First-principles data

[PET-OMat-S (machine-learned potential)] PuF3 (P63/mmc), +2.4% uniaxial strain along [11-20]: energy relative to the unstrained cell = 1.165 meV/atom, uniaxial stress, positive in tension = 1.452 GPa
[DFT (LDA)] scheelite-type NaO4I, -0.5% biaxial strain in the (001) plane: energy relative to the unstrained cell = 0.187 meV/atom, mean in-plane stress, positive in tension = -0.478 GPa
[PET-MAD-S 1.6+D3(BJ) (machine-learned potential)] brookite (TiO2), +1.5% uniaxial strain along [100], other dimensions held: energy relative to the unstrained cell = 2.149 meV/atom, uniaxial stress, positive in tension = 4.297 GPa
[DFT-r2SCAN] monoclinic AlNbO4 (C2/m), +1.5% uniaxial strain along [010]: energy relative to the unstrained cell = 2.283 meV/atom, uniaxial stress, positive in tension = 4.137 GPa
[DFT-PBEsol] orthorhombic Th4N2Bi2SO (#21), +0.5% biaxial strain in the (100) plane: energy relative to the unstrained cell = 0.525 meV/atom, mean in-plane stress, positive in tension = 0.830 GPa
[DFT-r2SCAN] TiNiSi-type TiPtGe, +3% shear strain between [001] and [100]: energy relative to the unstrained cell = 3.902 meV/atom, shear stress = 2.666 GPa
[MEAM (force field)] orthorhombic Mn2FeCo4Ni5 (#25), +3% biaxial strain in the (001) plane: energy relative to the unstrained cell = 13.88 meV/atom, mean in-plane stress, positive in tension = 6.263 GPa
[PET-OMat-S (machine-learned potential)] FeTi2S4 (F-43m), +3% biaxial strain in the (111) plane, other dimensions held: energy relative to the unstrained cell = 16.43 meV/atom, mean in-plane stress, positive in tension = 4.741 GPa
[MACE-MPA-0+D3(BJ) (machine-learned potential)] orthorhombic Ag2SiO3 (#19), +1.6% uniaxial strain along [010], other dimensions held: energy relative to the unstrained cell = 0.977 meV/atom, uniaxial stress, positive in tension = 1.429 GPa
[DFT-PBEsol] LaSO (Cmce), +2.4% shear strain between [100] and [001]: energy relative to the unstrained cell = 1.128 meV/atom, shear stress = 0.796 GPa
[MACE-MPA-0 (machine-learned potential)] monoclinic Y4Ag4Se3STe4 (#6), +3.6% shear strain between [001] and [010]: energy relative to the unstrained cell = 1.809 meV/atom, shear stress = 0.583 GPa
[DFT (LDA)] P (R-3m), -1.2% uniaxial strain along [0001]: energy relative to the unstrained cell = 0.304 meV/atom, uniaxial stress, positive in tension = -0.379 GPa